compound & space group & system & method & remark & net magnetic moment [μB per atom] \\
\hline
ReRu4Co3 & Cmm2 & at 1.5 GPa & TASK & - & 0.56 \\
K2SrMnV2O8 & P-3m1 & - & r2SCAN & - & 0.36 \\
tetragonal LaFe4Al8 & I4/mmm & -0.75% equibiaxial strain in (001) & AM05 & - & 0.44 \\
hexagonal PuFe3B2 & P6/mmm & - & MS-PBEl & doubtful & 0.44 \\
NiAu2 & C2/m & at 16 GPa & PBEsol & - & 0.06 \\
orthorhombic Rb2MnBr4 & Fmmm & uniaxially strained by -2% along [001] & optPBE-vdW & - & 0.00 \\
CaMn2P2 & I4/mmm & spins alternating (100) planes & PBEsol & - & 0.00 \\
cubic MnAu2Sn & Fm-3m & - & HSE06 & - & 1.10 \\
tetragonal CrPd4Au3 & I4/mmm & - & TM & - & 0.43 \\
trigonal Eu2MnH6 & P-3m1 & - & r2SCAN & doubtful: it relaxed to a cell whose proportions differ from the given one's by over 8% & 2.07 \\
BaIrSiO6 & P312 & on the lattice of BaIrGeO6 & HSE06 & - & 0.33 \\
MgRuCo2C & P4/mmm & - & PBEsol & - & 0.36 \\